First-principles data

Task: estimate the HSE06 result for Rb2PdH2 (I4/mmm, tetragonal).
Answer: mass density 3.819 g/cm³, avg. NN distance rNN 2.213 Å, cell length a 4.344 Å, c 12.88 Å and Rb-site bond length averaged over the 5 nearest neighbours 3.054 Å